Computed values

NaCl-type CaSe by HSE06, on r2SCAN+rVV10's cells → volume deformation potential a_V of the HSE06 gap 2.62 eV, HSE06 bandgap pressure coefficient dE_g/dP -48.7 meV per GPa
Rb2NaInP2 in Ibam by HSE06 under pressure (with r2SCAN's cells and pressures) → volume deformation potential a_V of the HSE06 gap -3.77 eV, dE_g/d ln V of the lowest direct gap (HSE06) -4.27 eV
I3 N2 Na1 Sr4 in R3m by HSE06 under pressure (with r2SCAN's cells and pressures) → volume deformation potential a_V of the HSE06 gap -4.50 eV
vacancy-ordered double perovskite Cs2TeBr6 by HSE06 under pressure (with r2SCAN+rVV10's cells and pressures) → volume deformation potential a_V of the HSE06 gap 2.43 eV, dE_g/d ln V of the lowest direct gap (HSE06) 1.44 eV